DFT results

MgNi₄As₂ in #136 by Meep, on r2SCAN → wire-grid extinction ratio at 365 nm 24.6 dB, wire-grid transmittance at 365 nm 65 %
BaAl(BO₃)F₂ (barium aluminum borate difluoride) in #190 by an independent-particle absorption spectrum (r2SCAN, shifted to HSE06's gap) → theoretical height of the onset of absorption above the band gap 0.66 eV, birefringence at 589 nm 0.032, refractive index at 589 nm 1.63
AgGa₂AsSe₂ in #119 by r²SCAN → lattice thermal conductivity along a at 300 K by the Boltzmann equation in r2SCAN 2.44 W/(m K), lattice thermal conductivity along b at 300 K by the Boltzmann equation in r2SCAN 2.44 W/(m K), lattice thermal conductivity along c at 300 K by the Boltzmann equation in r2SCAN 0.87 W/(m K), free path beyond which half of the heat is carried at 300 K by the Boltzmann equation in r2SCAN 12.6 nm, mean lattice thermal conductivity with one isotope of each element at 300 K by the Boltzmann equation in r2SCAN 1.94 W/(m K), share of the heat-carrying phonons' scattering that is by four-phonon collisions at 300 K by the Boltzmann equation in r2SCAN 25.3 %
(110)-oriented Fe₃Zn₅ surface in #65 by r²SCAN → surface energy 1.6 J/m2
Sr2HoMoO6 in P21/c by HSE06 (remark: 4f levels left out) → theoretical least direct gap 1.44 eV
Nb2Se in C2/m by r2SCAN, from the optical spectrum → plasma energy of the free electrons 2.45 eV
Ti8O13 in R-3 by r2SCANh → electronic permittivity 14.11, lowest optical vibration at Γ 20 cm⁻¹, highest vibration at Γ, with the longitudinal shift 771 cm⁻¹
MgZr₄C₃ in #166 by r2SCAN with the coupling to phonons → Sommerfeld coefficient γ in r2SCAN, with any correction for spin-orbit coupling 5.60 mJ/(mol K²)
KSb2Se4 in P-1 by AMSET without the carriers' screening of phonons (r2SCAN's bands fitted to HSE06's, with spin-orbit coupling) → mobility of holes at 600 K by AMSET 6 cm²/(V s), peak power factor with holes at 600 K by AMSET 5.1 μW/(cm K²), Seebeck coefficient with 10¹⁹ holes per cm³ at 600 K by AMSET 421 μV/K, peak figure of merit with holes at 600 K for an assumed lattice 0.26, mobility of holes at 600 K by AMSET along the second-best axis 6 cm²/(V s), rate at which polar phonons scatter holes in the pure crystal at 600 K 285.0 per ps
YSe2 in Immm, (011) surface by r2SCAN+rVV10 → surface energy 0.5 J/m2
Cs₂LiNbSe₄ in #70 by HSE06 → theoretical band gap 2.7 eV
MgGa2SnN4 in Pc, temperature: 900, bands: hse06, carriers: electrons, doping: 19 by strained cells' levels (r2SCAN, without spin-orbit coupling) → electrons' deformation potential 4.2 eV